c-diindium trioxide, Ti on the In site next to N on the O site | HSE06 (remark: N_O–Ti_In(+5) may not be converged) | metastable ε(+5/+4) − Ev: 0.83 eV | metastable Ec − ε(+5/+4): 1.78 eV
Sn3GeTe4 (1 1 0) in P4/mmm, outermost layer Sn3GeTe4, subsurface Sn3GeTe4 | r²SCAN+rVV10 | shift of the outer Sn atoms toward the vacuum, relative to the slab midplane: -0.15 Å | shift of the outer Ge atoms toward the vacuum, relative to the slab midplane: -0.38 Å
BaZnPF in P4/nmm, (101) surface, ending in Ba over ZnF | r2SCAN | direction-averaged surface stress (tensile positive): 0.3 N/m
EuNi5As3 (0 1 0) in Cmcm, outermost layer 2 Ni, subsurface Eu | r2SCAN | γ_surf: 1.26 J m-2
SrAs2O6 in P-31m, As vacancy | r²SCAN with HSE06 band edges | ε(-1/-2) − Ev: 3.82 eV | Ec − ε(-1/-2): 1.77 eV | ε(-2/-3) − Ev: 3.93 eV | Ec − ε(-2/-3): 1.66 eV | ε(-4/-5) − Ev: 5.43 eV | Ec − ε(-4/-5): 0.17 eV
HfCrP in Pnma, lanthanum dissolved at low concentration | r2SCAN (remark: it replaces Hf; with a chemical potential of -1.66 eV for the replaced atom) | solution enthalpy referenced to the pure solute element: 0.27 eV
layered hexagonal MgMoN2, Li on the Mg site | HSE06 | ε(0/-1) − Ev: 0.03 eV | Ec − ε(0/-1): 1.22 eV
cubic KY3F10, Mg on the Y site, in the growth regime where the defect forms most readily | r²SCAN with HSE06 band edges | formation energy at the VBM for charge state 0: 0.98 eV | formation energy at the VBM for charge state -1: 4.12 eV